Calculations on nickel incorporated on the germanium sublattice in argutite (germanium dioxide) (charge 0, atom: O with 1 Ni at 1.87 Å and 2 Ge at 1.87 to 1.91 Å, 1.9 Å from the defect) with r²SCAN ΔSCF (remark: such values missed their lab check) yield a ΔEB(O 1s) relative to the perfect crystal of -0.36 eV, an initial-state O 1s binding-energy shift with respect to the pristine crystal of 0.18 eV and a final-state term of the O 1s CLS (referenced to the defect-free bulk) of -0.54 eV. Calculations on an O atom (bonded to H and C, and to Al of the surface; donating an H bond to O) of intact adsorbed acetic acid on Al₂O₃(11̄02) (α phase, hydroxylated, terminal OH: 4.1 nm⁻², bridging OH: 4.1 nm⁻²) (0.82 nm⁻² coverage) with HSE06 ΔSCF on r²SCAN+rVV10 geometries (remark: not checked against measurements; a bond of the surface opens) yield an O 1s binding energy shift relative to O bonded to H and C in gas-phase AcOH of -2.44 eV. Calculations on an O atom (in C5H6F3O2; bonded to C, and to Si of the surface; accepting an H bond from O) of reacted trifluoroacetylacetone (enol) (turned into C5H6F3O2 (with H from the slab, on Si)) on Si(100)-(2×1), with one H on each dimer atom (coverage 0.85 per nm²) with HSE06 ΔSCF on r²SCAN+rVV10 geometries (remark: not checked against measurements; other products may be lower) yield a core-level O 1s binding-energy shift (relative to O bonded to C in gaseous Htfac) of -1.18 eV. Calculations on an O atom (bonded to 1 Si at 1.57 Å and 1 La at 2.19 Å with an angle of 148°; bonded to the added La; 3.7 Å into the amorphous SiO2 from the electrode's outer plane) at La on Si's site (2.8 Å into the amorphous SiO2 from the electrode's outer plane) in a stack of amorphous SiO2 between Ru(0001) electrodes with 1.1 more O per nm² with PBEsol ΔSCF on r²SCAN geometries (remark: atoms' shifts narrowly missed their lab check; one small model of the interface; the shift's zero is unsure by a few tenths of an eV) yield an O 1s XPS peak shift toward higher binding energy relative to the mean line of defect-free a-SiO₂ at 3–5.5 Å from the metal of -1.95 eV, an O 1s binding-energy shift excluding final-state screening, referenced to the average 3 to 5.5 Å from the metal in amorphous SiO₂ without the defect of -1.54 eV and a final-state (screening) contribution to the O 1s binding-energy shift with respect to the mean peak position 3–5.5 Å from the metal in amorphous SiO₂ without the defect of -0.41 eV. Calculations on an O atom (neighbours Ga at 1.95 Å (which has 5 O), Ga at 1.99 Å (5 O), In at 2.15 Å (5 O), In at 2.49 Å (5 O); 2.69 Å from the defect) at an O vacancy holding one H (charge +1; as H on metal; the missing O was bonded to 3 In and 1 Ga; nearest metals Ga at 1.9 Å, In at 2.1 Å, In at 2.3 Å, In at 2.7 Å and In at 3.6 Å) in a-In-Ga-O (cation ratio In:Ga = 1:2) with r²SCAN ΔSCF (remark: not checked against measurements; a learned potential made the glass; without the cell's charged background, about 0.2 eV higher per unit of positive charge) yield an O 1s core-level shift (CLS) from the mean O binding energy in the pristine film of 0.29 eV. Calculations on an O atom (neighbours Ga at 1.86 Å (which has 4 O), Ga at 1.92 Å (5 O), In at 2.12 Å (5 O); 3.59 Å from the defect) at an O vacancy (charge 0; the missing O was bonded to 1 In and 2 Ga; nearest metals Ga at 1.5 Å, In at 1.8 Å, Ga at 2.3 Å, Ga at 3.2 Å and Ga at 3.4 Å) in a-In-Ga-O (cation ratio In:Ga = 1:5) with HSE06 ΔSCF on r²SCAN geometries (remark: not checked against measurements; a learned potential made the glass) yield an O 1s core-level shift (CLS) from the mean O binding energy in the pristine film of -0.15 eV. With HSE06 ΔSCF on r²SCAN geometries, we obtain for an O atom (of a hydroxyl; neighbours Ga at 1.89 Å (which has 4 O), Zn at 2.03 Å (4 O); H at 0.999 Å; 1.0 Å from the defect) at interstitial H (charge +1; as a hydroxyl; nearest metals Ga at 2.4 Å, Zn at 2.4 Å, Zn at 2.5 Å, Zn at 2.9 Å and Zn at 3.0 Å) in a-Ga-Zn-O (cation ratio Ga:Zn = 1:2) (remark: a learned potential made the glass; includes a lasting rearrangement of the glass; without the cell's charged background, about 0.2 eV higher per unit of positive charge) an O 1s core-level shift (CLS) from the mean O binding energy in the pristine film of 1.22 eV. With r²SCAN ΔSCF on r²SCAN+rVV10 geometries, we obtain for an O atom (bonded to 3 Al of the surface) of the adsorbed product of the step OMe* → O* + CH3* (earlier: OMe is adsorbed alone) on clean Al(111) surface (0.91 nm⁻² coverage) (remark: not checked against measurements; the product may have lower forms) a core-level O 1s binding-energy shift (relative to O bonded to H and C in gaseous MeOH, after adding the adsorbate-free surface's work function) of -4.08 eV, an initial-state part of the O 1s shift (relative to O bonded to H and C in gaseous MeOH, after adding the adsorbate-free surface's work function) of 0.31 eV and a final-state (screening) part of the O 1s shift (relative to O bonded to H and C in gaseous MeOH, after adding the adsorbate-free surface's work function) of -4.39 eV. Calculations on an O atom (bonded to 3 Al at 1.78 to 1.87 Å; 2.9 Å from the defect's centre; 2.3 Å into the amorphous Al2O3 from the interface) at a Ga dangling bond (backed by two As and one O) with added OH (charge 0; 0.2 Å into the amorphous Al2O3 from the interface) in a stack of cation-terminated In₀.₅Ga₀.₅As(001) capped with Al₂O₃ with PBEsol ΔSCF on HSE06 geometries (remark: atoms' shifts narrowly missed their lab check; one small model of the interface; the alloy is an ordered stand-in) yield an O 1s core-level shift relative to the same atom in the defect-free structure of 0.15 eV, an O 1s initial-state shift referenced to the same atom without the defect of 0.23 eV and a final-state contribution to the O 1s core-level shift relative to the same atom without the defect of -0.08 eV. With r²SCAN ΔSCF on HSE06 geometries, we obtain for an O atom (bonded to 2 Si at 1.60 to 1.61 Å with an angle of 142°; 3.5 Å from the defect's centre; 4.2 Å into the amorphous Si4O5N2 from the other interface) at an N dangling bond (backed by two Si) with O in place of the N (charge 0; 3.6 Å into the amorphous Si4O5N2 from the interface) in a stack of Si₄O₅N₂ on (001)-oriented Si (remark: atoms' shifts narrowly missed their lab check; one small model of the interface) an oxygen 1s binding energy minus its average over the interior of the amorphous Si₄O₅N₂ lacking the defect of -0.20 eV. With HSE06 ΔSCF on r²SCAN geometries, we obtain for an O atom (neighbours Ga at 1.85 Å (which has 5 O), Zn at 1.88 Å (4 O), Zn at 1.95 Å (4 O)) in a-Ga-Zn-O (cation ratio Ga:Zn = 2:1) (quenched, defect-free, sample ID 7) (remark: not checked against measurements; a learned potential made the glass) an O 1s core-level shift (CLS) from the mean O binding energy in the pristine film of -0.89 eV. Calculations on an O atom (in C4CrO4; bonded to C, and to Ir of the surface) of reacted Cr(CO)6 (split into C4CrO4 (on Ir), CO2 (with O from the slab, with no bond to the surface) and CO (on Ir)) on Ir(111)-(2×2) with 0.25 ML of O in fcc sites (0.98 nm⁻² coverage) with PBEsol ΔSCF on r²SCAN+rVV10 geometries (remark: not checked against measurements; other products may be lower) yield an O 1s binding energy shift relative to O bonded to C in gas-phase Cr(CO)₆ (work function of the adsorbate-free surface added) of -2.65 eV. Calculations on an O atom (neighbours Zn at 2.00 Å (which has 3 O), Zn at 2.10 Å (4 O), In at 2.10 Å (4 O), In at 2.35 Å (5 O); 2.47 Å from the defect) at an O vacancy holding two H (charge 0; as two H on metals; the missing O was bonded to 1 In, 1 Ga and 1 Zn; nearest metals Ga at 1.8 Å, Zn at 1.9 Å, In at 2.2 Å, Ga at 3.2 Å and Ga at 3.5 Å) in amorphous InGaZnO_x (In/Ga/Zn molar ratio 3/2/1) with r²SCAN ΔSCF (remark: not checked against measurements; a learned potential made the glass) yield an O 1s core-level shift (CLS) from the mean O binding energy in the pristine film of 0.12 eV. With HSE06 ΔSCF on r²SCAN geometries, we obtain for an O atom (neighbours Ga at 1.88 Å (which has 4 O), In at 2.17 Å (5 O), Zn at 2.25 Å (4 O), In at 2.33 Å (6 O); 2.38 Å from the defect) at an O vacancy holding one H (charge +1; as H on metal; the missing O was bonded to 2 Ga and 1 Zn; nearest metals Ga at 1.8 Å, Zn at 1.9 Å, Ga at 2.8 Å, Ga at 3.2 Å and In at 3.5 Å) in amorphous InGaZnO_x (In/Ga/Zn molar ratio 10/1/1) (remark: not checked against measurements; a learned potential made the glass; without the cell's charged background, about 0.2 eV higher per unit of positive charge) an O 1s core-level shift (CLS) from the mean O binding energy in the pristine film of 0.61 eV. With PBEsol ΔSCF on r²SCAN geometries, we obtain for fluorine incorporated on the oxygen sublattice complexed with potassium incorporated on the tin sublattice in α-tin monoxide (P4/nmm) (charge 0, atom: O with 3 Sn at 2.13 to 2.15 Å and 1 K at 2.59 Å, 2.6 Å from the defect) (remark: such values missed their lab check) a ΔEB(O 1s) relative to the perfect crystal of -0.36 eV. With PBEsol ΔSCF on HSE06 geometries, we obtain for an O atom (bonded to 1 H at 0.97 Å and 3 Hf at 2.21 to 2.83 Å; bonded to the added H; 1.8 Å into the amorphous HfO2 from the interface) at an O vacancy with added H (charge +3; 0.9 Å into the amorphous HfO2 from the interface) in a stack of non-crystalline HfO₂ layer over a non-crystalline SiO₂ underlayer (remark: atoms' shifts narrowly missed their lab check; one small model of the interface; includes a wider rearrangement of the stack; atoms move off their sites; the passivant doesn't stay bonded at the defect) an oxygen 1s binding energy minus its average over the interior of the amorphous HfO₂ lacking the defect of 2.17 eV, an O 1s initial-state shift with respect to the average binding energy in the interior of the amorphous HfO₂ without the defect of 1.43 eV and an O 1s CLS, screening part (ref. mean line inside defect-free a-HfO₂) of 0.74 eV. Calculations on an O atom (of a hydroxyl; neighbours Zn at 1.96 Å (which has 4 O), In at 2.03 Å (4 O); H at 0.993 Å; 0.99 Å from the defect) at interstitial H (charge +1; as a hydroxyl; nearest metals Zn at 2.5 Å, Ga at 2.7 Å, In at 2.8 Å, Zn at 3.0 Å and Zn at 3.1 Å) in amorphous InGaZnO_x (In/Ga/Zn molar ratio 1/3/6) with r²SCAN ΔSCF (remark: a learned potential made the glass; without the cell's charged background, about 0.2 eV higher per unit of positive charge) yield an O 1s core-level shift (CLS) from the mean O binding energy in the pristine film of 0.88 eV. Calculations on an O atom (neighbours Ga at 1.83 Å (which has 4 O), Ga at 1.93 Å (5 O), In at 2.30 Å (5 O), In at 2.58 Å (7 O)) in amorphous InGaZnO_x (In/Ga/Zn molar ratio 2/1/2) (quenched, defect-free, sample ID 5) with HSE06 ΔSCF on r²SCAN geometries (remark: not checked against measurements; a learned potential made the glass) yield an O 1s core-level shift (CLS) from the mean O binding energy in the pristine film of 0.39 eV. With r²SCAN ΔSCF, we obtain for an O atom (bonded to 1 Ti at 1.92 Å, 1 Mo at 2.01 Å and 1 Hf at 2.05 Å; bonded to the added Ti; 1.9 Å into the monoclinic HfO2(010) from the electrode's outer plane) at Ti on Hf's site (3.2 Å into the monoclinic HfO2(010) from the electrode's outer plane) in a stack of Mo(110)/m-HfO₂(010)/Mo(110) (+5.6 O/nm²) (remark: atoms' shifts narrowly missed their lab check; one small model of the interface) an O 1s core-level shift relative to the same atom in the defect-free structure of -0.02 eV. With HSE06 ΔSCF on r²SCAN geometries, we obtain for an O atom (neighbours Ga at 1.81 Å (which has 4 O), Ga at 1.87 Å (5 O), Ga at 2.03 Å (6 O); 3.82 Å from the defect) at interstitial H (charge -1; as H on metal; nearest metals Ga at 1.6 Å, Ga at 1.8 Å, Ga at 2.8 Å, Ga at 2.8 Å and Ga at 3.0 Å) in glassy Ga₂O₃ (remark: not checked against measurements; a learned potential made the glass; usually not the lowest form at this charge; includes a lasting rearrangement of the glass; without the cell's charged background, about 0.2 eV higher per unit of positive charge) an O 1s core-level shift (CLS) from the mean O binding energy in the pristine film of 0.24 eV. With PBEsol ΔSCF on HSE06 geometries, we obtain for an O atom (bonded to 2 Si at 1.60 Å with an angle of 158°; 4.2 Å from the defect's centre; 3.0 Å into the amorphous SiO2 from the SiO2/HfO2 interface nearest the channel's upper face) at a Si dangling bond (backed by two Si and one Ge) with added F (charge 0; 0.2 Å into the amorphous SiO2 from the Si0.5Ge0.5/SiO2 interface at the channel's upper face) in a stack of HfO₂/SiO₂ on Si₀.₅Ge₀.₅(001) pseudomorphically strained to Si (remark: atoms' shifts narrowly missed their lab check; one small model of the interface; the alloy is an ordered stand-in) an O 1s core-level shift relative to the same atom in the defect-free structure of -0.04 eV, an O 1s initial-state shift referenced to the same atom without the defect of -0.06 eV and a final-state contribution to the O 1s core-level shift relative to the same atom without the defect of 0.02 eV. With r²SCAN ΔSCF on HSE06 geometries, we obtain for an O atom (bonded to 1 Zn at 1.95 Å and 2 In at 2.01 to 2.06 Å; 5.6 Å from the defect's centre; 4.5 Å into the amorphous InGaZnO4 from the other interface) at an O vacancy (charge 0; 6.3 Å into the amorphous InGaZnO4 from the interface) in a stack of non-crystalline HfO₂ layer over a non-crystalline InGaZnO₄ underlayer (remark: atoms' shifts narrowly missed their lab check; one small model of the interface; includes a wider rearrangement of the stack) an O 1s core-level shift relative to the same atom in the defect-free structure of -0.09 eV. Calculations on an O atom (bonded to 1 Al at 1.72 Å and 2 Zn at 1.89 to 1.90 Å; bonded to the added Zn; 0.3 Å into the amorphous InGaZn4O7 from the interface) at Zn on Al's site (charge -1; 0.2 Å into the amorphous InGaZn4O7 from the interface) in a stack of non-crystalline Al₂O₃ layer over a non-crystalline InGaZn₄O₇ underlayer with HSE06 ΔSCF (remark: atoms' shifts narrowly missed their lab check; one small model of the interface) yield an oxygen 1s binding energy minus its average over the interior of the amorphous InGaZn₄O₇ lacking the defect of -0.66 eV. With LAK ΔSCF on r²SCAN geometries, we obtain for an O atom (neighbours Ga at 1.86 Å (which has 3 O), Zn at 1.94 Å (4 O), In at 2.05 Å (6 O); 3.19 Å from the defect) at an O vacancy holding one H (charge -1; as H on metal; the missing O was bonded to 1 Ga and 2 Zn; nearest metals Zn at 1.4 Å, Ga at 1.8 Å, Zn at 2.0 Å, Zn at 3.4 Å and In at 3.6 Å) in amorphous In-Ga-Zn oxide (In:Ga:Zn = 1:1:4) (remark: not checked against measurements; a learned potential made the glass; it may ionize in a larger cell; metals trap two of the electrons, and in HSE06 such forms are almost never as stable as charge +1; without the cell's charged background, about 0.2 eV higher per unit of positive charge) an O 1s core-level shift (CLS) from the mean O binding energy in the pristine film of -0.84 eV. With HSE06 ΔSCF on r²SCAN geometries, we obtain for zirconium incorporated on the lanthanum sublattice complexed with an oxygen interstitial in A-lanthanum oxide (charge -1, atom: O with 1 Zr at 1.94 Å, 1 O at 2.42 Å and 3 La at 2.53 Å, part of the defect) (remark: such values missed their lab check) an O 1s XPS chemical shift vs. the mean of all oxygen sites in the defect-free crystal of -0.43 eV. With PBEsol ΔSCF on r²SCAN+rVV10 geometries, we obtain for an O atom (in O3Ru; bonded to Ru) of reacted RuO4 (split into O2Ru (on Ge and Si), O (on Ge and Si) and O (on Si)) on Si₀.₅Ge₀.₅(100)-(2×1) with the dangling bond of every dimer atom saturated by one Cl (0.82 nm⁻² coverage) (remark: not checked against measurements; one random arrangement of the alloy; other products may be lower; less sure, as electrons probably drifted into a level that the hole pulls down) an O 1s core-level shift (CLS) from the line of O bound to Ru in gas-phase RuO₄ of -3.18 eV. With HSE06 ΔSCF, we obtain for an O atom (bonded to 1 H at 0.98 Å, 1 Si at 1.70 Å and 1 Hf at 2.19 Å; bonded to the added H; 2.3 Å into the amorphous SiO2 from the SiO2/HfO2 interface nearest the channel's lower face) at interstitial H (charge +1; 2.8 Å into the amorphous SiO2 from the SiO2/HfO2 interface nearest the channel's lower face) in a stack of HfO2/SiO2 on Si0.75Ge0.25(001) strained to Si (remark: atoms' shifts narrowly missed their lab check; one small model of the interface; the alloy is an ordered stand-in) a shift in the oxygen 1s binding energy from its average in the interior of the amorphous SiO₂ on the channel's upper face in the structure without the defect of 1.66 eV. With PBEsol ΔSCF on r²SCAN geometries, we obtain for an added O atom (bonded to 4 Ta at 1.99 to 2.07 Å; 3.2 Å into the electrode from the electrode's outer plane) at interstitial O (3.2 Å into the electrode from the electrode's outer plane) in a stack of a-HfO₂ between two TaN(001) contacts (4.8 extra O/nm²) (remark: atoms' shifts narrowly missed their lab check; one small model of the interface; the stack has a lower, rebuilt form; includes a wider rearrangement of the stack; the shift's zero is unsure by a few tenths of an eV; includes this model's interface dipole) an O 1s XPS peak shift toward higher binding energy relative to the mean line of defect-free a-HfO₂ at 3–5.5 Å from the metal of 0.59 eV, an O 1s binding-energy shift excluding final-state screening, referenced to the average 3 to 5.5 Å from the metal in amorphous HfO₂ without the defect of 1.06 eV and a final-state (screening) contribution to the O 1s binding-energy shift with respect to the mean peak position 3–5.5 Å from the metal in amorphous HfO₂ without the defect of -0.47 eV. Calculations on an O atom (bonded to C and Al, and to Si of the surface) of intact adsorbed AlMe2(OiPr) on bare β-Si3N4(0001) (coverage 0.67 per nm²) with PBEsol ΔSCF on r²SCAN+rVV10 geometries (remark: not checked against measurements; the surface is metastable, as it has a lower form; at best metastable, as a reacted form is lower) yield an O 1s XPS chemical shift vs. the O atom bonded to C and Al in gas-phase dimethylaluminium isopropoxide (DMAI) of 2.28 eV. Calculations on an O atom (bonded to 1 Mg at 1.92 Å, 1 Hf at 1.95 Å and 1 Ti at 1.96 Å; bonded to the added Mg; 2.0 Å into the monoclinic HfO2(010) from the electrode's outer plane) at Mg on Hf's site (3.2 Å into the monoclinic HfO2(010) from the electrode's outer plane) in a stack of monoclinic HfO2(010) between TiN(001) electrodes with LAK ΔSCF on r²SCAN geometries (remark: atoms' shifts narrowly missed their lab check; one small model of the interface; the stack has a lower, rebuilt form) yield an O 1s core-level shift relative to the same atom in the defect-free structure of -0.77 eV. Calculations on the O atom (of those within 4 Å) whose 1s level changes most at an O vacancy (charge 0) in a-In-Ga-O (cation ratio In:Ga = 3:1) with LAK ΔSCF on r²SCAN geometries (remark: not checked against measurements; a learned potential made the glass; some sites may ionize in a larger cell; some sites aren't minima in HSE06; some sites include a lasting rearrangement of the glass) yield a site-averaged oxygen 1s core-electron binding energy shift (ΔCEBE) for the 3 sites bonded to 3 indium and 1 gallium atoms, relative to the oxygen mean in the defect-free film of 0.45 eV, an avg. ΔBE(O 1s) (5 sites bonded to 4 In, vs. mean O BE of the defect-free film) of 0.02 eV and a site-averaged oxygen 1s core-electron binding energy shift (ΔCEBE) for the 3 sites bonded to 1 indium and 2 gallium atoms, relative to the oxygen mean in the defect-free film of 0.15 eV. With PBEsol ΔSCF on HSE06 geometries, we obtain for an O atom (bonded to 3 Hf at 2.01 to 2.11 Å; 2.5 Å from the defect's centre; 4.5 Å into the amorphous HfO2 from the SiO2/HfO2 interface nearest the channel's upper face) at an O vacancy (charge 0; 3.5 Å into the amorphous HfO2 from the SiO2/HfO2 interface nearest the channel's upper face) in a stack of Si(001)/SiO₂/HfO₂ stack (remark: atoms' shifts narrowly missed their lab check; one small model of the interface; a final state kept from drawing electrons into an empty level; includes this model's interface dipole) a shift in the oxygen 1s binding energy from its average in the interior of the amorphous SiO₂ on the channel's upper face in the structure without the defect of -1.45 eV, an initial-state (ground-state) contribution to the O 1s CLS vs. the mean line in defect-free amorphous SiO₂ on the upper face of the channel of -0.15 eV and a final-state effect on the O 1s core-level shift relative to the mean O 1s line of pristine amorphous SiO₂ on the channel's upper face of -1.30 eV.